DFT results

1. CH3(ads) on TiSi2(111) (C54 phase, Si-terminated, precovered with N(CH3)2 at 3.7 × 10¹⁴ cm⁻²), cell cross-section 1.36 nm^2: rev-vdW-DF2 smallest bond length between C of the adsorbate and Si of the surface 1.94 angstrom, C–H bond length in the adsorbate 1.10 angstrom
2. cyclo[CCHCHCHCHCH] adsorbed on Ru/Si-terminated CsCl-type RuSi(110) precovered with 12.3 Si per nm², cell cross-section 0.97 nm^2: rev-vdW-DF2 (remark: the surface itself rearranges) smallest bond length between C of the adsorbate and Si of the surface 1.89 angstrom, r_max(C–C), adsorbate-internal bonds 1.41 angstrom
3. CH3 on Me-amd-precovered Co/Si-terminated CoSi(100) (3.2 Me-amd/nm²), 1.56 nm² cell, Me-amd: N,N'-dimethylacetamidinate: rev-vdW-DF2 (remark: the layer has a lower arrangement that the search missed) smallest bond length between C of the adsorbate and Si of the surface 1.93 angstrom, smallest bond length between C of the adsorbate and Co of the surface 2.34 angstrom, smallest bond length between H of the adsorbate and Co of the surface 1.81 angstrom, maximum C–H bond distance in the adsorbate 1.16 angstrom
4. CH2CCHC(CH2)OH on a NiSi(010) surface terminated by both Ni and Si atoms (indexed with b < a < c): rev-vdW-DF2 smallest bond length between C of the adsorbate and Si of the surface 1.93 angstrom, r_max(C–C), adsorbate-internal bonds 1.47 angstrom, C–O bond length in the adsorbate 1.35 angstrom
5. CH3 adsorbed on Ni-terminated δ-Ni2Si(100) (axes b < a < c) precovered with 5.7 CO per nm², 1.05 nm² cell: rev-vdW-DF2 smallest bond length between C of the adsorbate and Si of the surface 1.95 angstrom, smallest bond length between C of the adsorbate and Ni of the surface 2.27 angstrom, maximum C–H bond distance in the adsorbate 1.13 angstrom
6. cyclo[C(CH2)CCHCHCH] adsorbed on Si-terminated PtSi(011) (axes b < a < c) precovered with 15.8 Si per nm², cell cross-section 1.58 nm^2: rev-vdW-DF2 (remark: the surface itself rearranges; the search may have missed a lower arrangement of the layer) smallest bond length between C of the adsorbate and Si of the surface 1.86 angstrom, r_max(C–C), adsorbate-internal bonds 1.51 angstrom